Calculations on electron carriers in alpha-NaFeO2-type BiKS2 with r²SCAN+SOC (remark: The undoped crystal's own electrons and holes change the coefficient by 10 μV/K or more up to 10¹⁸ per cm³ at 900 K, and the second set's often at heavier doping and lower temperature too. Those values hang on the gap, and on giving electrons and holes the same relaxation time. r2SCAN usually makes a gap too narrow. HSE06 gives these bands a gap of 1.54 eV) yield a thermopower at 900 K for a doping level of 1e+18 cm⁻³ of -547 uV/K, a thermopower at 900 K for a doping level of 1e+19 cm⁻³ of -361 uV/K and a thermopower at 900 K for a doping level of 1e+20 cm⁻³ of -176 uV/K.

Calculations on electron carriers in orthorhombic KClO4 with r²SCAN+SOC yield a maximum S²σ/τ at 300 K of 3.2 ×10¹⁰ W/(m K² s), a maximum S²σ/τ at 600 K of 8.8 ×10¹⁰ W/(m K² s) and a maximum S²σ/τ at 900 K of 16 ×10¹⁰ W/(m K² s).

With r2SCAN, we obtain for InP4N7 (space group Pmn21) (evaluated at temperature T = 300 K) a third- to second-order force ratio F3/F2 in percent at classical thermal displacements of 11, a 4ph percentage of the scattering rate of heat-carrying modes of 9 and an off-diagonal contribution to lattice thermal conductivity in percent of 5.

With r2SCAN, we obtain for IrBiAc2O8 (space group P-1) (evaluated at temperature T = 600 K) a κL along a of 1.9 W/(m K), a κL along b of 3.1 W/(m K) and a lattice thermal conductivity along [001] of 4.1 W/(m K).

Calculations on GaAl7O12 (space group R-3) (at 600 K) with r2SCAN yield a median free path of the heat carriers of 33 nm, a median speed of heat-carrying phonons of 5.7 km s⁻¹ and a κ-weighted median phonon relaxation time of 5.3 ps.

With r²SCAN+SOC, we obtain for p-type conduction in GaPt2Ti2Sb (space group I-42d) (remark: The undoped crystal's own electrons and holes change the coefficient by 10 μV/K or more up to 10¹⁸ per cm³ at 600 K and up to 10¹⁹ at 900 K, and the second set's often at heavier doping and lower temperature too. Those values hang on the gap, and on giving electrons and holes the same relaxation time. HSE06 gives these bands a gap of 1.34 eV) a thermopower at 900 K for a doping level of 1e+18 cm⁻³ of 9 uV/K, a thermopower at 900 K for a doping level of 1e+19 cm⁻³ of 424 uV/K, a thermopower at 900 K for a doping level of 1e+20 cm⁻³ of 359 uV/K and a thermopower at 900 K for a doping level of 1e+21 cm⁻³ of 169 uV/K.

With r²SCAN+rVV10, we obtain for BiAgBa (space group P63/mmc) a mean linear CTE at 300 K of 14.5 ppm/°C, a mean αL (300–1000 K) of 14.7 ppm/°C, an αL (full QHA, 300 K) of 15.9 ppm/°C, a Gruneisen constant at 300 K of 1.30, a (∂P/∂T)_V at 300 K of 1.6 MPa/K and a zero-point volume expansion of 0.28 % of volume.

Calculations on Al3Fe2Si3 (space group P21/c) (evaluated at temperature T = 300 K) with r2SCAN (remark: metallic, and in good metals electrons carry most of the heat; the lattice part leaves out scattering by electrons, so may be too high) yield a κL along a of 2.5 W/(m K), a κL along b of 2.5 W/(m K) and a lattice thermal conductivity along [001] of 2.6 W/(m K).

With r²SCAN and r²SCAN+rVV10, we obtain for PNF2 (space group Cmc21) (remark: signs depend on the cell's orientation) a Pockels coefficient r23 of 1.75 pm/V, a Pockels coefficient r33 of -1.62 pm/V, a Pockels coefficient r42 of 0.87 pm/V, a Pockels coefficient r13 of 0.49 pm/V and a Pockels coefficient r51 of 0.24 pm/V.

With r2SCAN, we obtain for MgCuO2 (space group I41/amd) (evaluated at temperature T = 600 K) a third- to second-order force ratio F3/F2 in percent at classical thermal displacements of 24, a 4ph percentage of the scattering rate of heat-carrying modes of 10 and an off-diagonal contribution to lattice thermal conductivity in percent of 12.

Calculations on AgYOS (space group Pcca) with r2SCAN (remark: has imaginary modes) yield a largest imaginary phonon frequency of -11 cm^-1 and a highest lattice vibrational frequency of 613 cm^-1.

With r²SCAN+U, we obtain for Co6Ba4F19 (space group C2) (evaluated at temperature T = 300 K) a lattice thermal conductivity of 1.9 W/(m K), an isotopically pure lattice thermal conductivity of 1.9 W/(m K), a lattice thermal conductivity at a grain size of 100 nm of 1.6 W/(m K), a lattice thermal diffusivity αL of 0.74 mm²/s, a ρc_v of 2.55 MJ/(m³ K) and a heat-capacity-weighted anharmonic phonon linewidth as a percentage of frequency of 3.9.